DFT results

IrPS (space group P2_13, no. 198), sulfur vacancy (V_S) by r2SCAN with HSE06 band edges => (2+/1+) defect level above the top of the valence band 0.81 eV, (2+/1+) defect level below the bottom of the conduction band 1.90 eV, (1+/0) defect level above the top of the valence band 0.96 eV, (1+/0) defect level below the bottom of the conduction band 1.75 eV, (0/1-) defect level above the top of the valence band 2.09 eV, (0/1-) defect level below the bottom of the conduction band 0.62 eV
Bi2In4S9 (space group P-3c1, no. 165), bismuth vacancy (V_Bi), in the growth that favours it most by r2SCAN with HSE06 band edges (remark: further charges may be stable) => E_form (EF at midgap) 1.13 eV
Li4WO5 (space group P-1), C on O's site, site 2i at 0.37 0.18 0.96, in the growth that favours it most by r2SCAN with HSE06 band edges (remark: further charges may be stable) => formation energy E_f of the defect with charge +4 for a Fermi level at the top of the valence band -6.70 eV, formation energy E_f of the defect with charge +3 for a Fermi level at the top of the valence band -3.51 eV, formation energy E_f of the defect with charge +2 for a Fermi level at the top of the valence band -1.47 eV, formation energy E_f of the defect with charge +1 for a Fermi level at the top of the valence band 1.91 eV, formation energy E_f of the defect with charge 0 for a Fermi level at the top of the valence band 5.26 eV, formation energy E_f of the defect with charge -1 for a Fermi level at the top of the valence band 7.45 eV
Ba2Ge2Te5 (space group Pna2_1, no. 33), bromine on the tellurium site (Br_Te), site 4a at 0.08 0.7 0.55 by DD-RSH-CAM (remark: further charges may be stable) => (1+/1-) defect level above the top of the valence band 1.23 eV, (1+/1-) defect level below the bottom of the conduction band 0.26 eV